Calculated properties

WSSe, neutral W-on-S antisite in a sheet, 36-atom cell by HSE06 (remark: doubtful) → ionization energy 4.84 eV
NaCl-type hafnium carbide by LDA → volume 12.0 Å³ per atom
anatase titanium dioxide(100) slab, 7.6 Å thick by Buckingham (force field) → surface energy 1.67 J/m²; vs expt.: TiO2 (anatase, I41/amd): mean surface energy = 0.74 J/m² (anhydrous surface)
ordered Mg0.5Cd0.5Se(110) slab [No. 122], 17.0 Å thick by PBE0@PBE → calculated band gap 3.39 eV
WReO6 [No. 123], niobium-for-tungsten substitution, 1 out of 4 by PBEsol → lattice constant a 5.373 Å, lattice constant c 3.796 Å, mean distance from the doped site to its 6 nearest neighbours 1.948 Å, change in volume per atom 0.873 %
TaNbP2 [Pmm2], (110) surface, 8.2 Å film by PBEsol → work function 4.07 eV
Co2Sb [P4/nmm], neutral Sb-on-Co antisite (12-fold site), 24-atom cell by PBEsol (remark: doubtful) → spin polarisation near the Fermi level -28.25 %, net spin moment of the cell 6.838 μB
ordered Ge0.5Si0.5O2 [No. 113], neutral interstitial hydrogen atom, relative to the pure elements, supercell of 24 atoms by LDA (remark: doubtful: it includes the strain energy of another functional's geometry) → formation energy 2.38 eV
bismuth antimonide(11-20) slab [No. 160], 11.1 Å thick by PBEsol → mean distance to the nearest neighbour 2.908 Å, distance between the film's outermost nuclei 8.624 Å, shortest distance between two atoms 2.815 Å
phosphorus, 2D sheet, biaxially strained in-plane by +0.8% by r2SCAN → electron affinity 4.08 eV
Ta3TiC4 [No. 65], neutral titanium-on-tantalum antisite (site 2 of 2), relative to the pure elements, supercell of 32 atoms by r2SCAN → formation energy -0.92 eV
ordered SrAl0.75Ga0.25Ge [No. 187] by r2SCAN → volume 25.3 Å³ per atom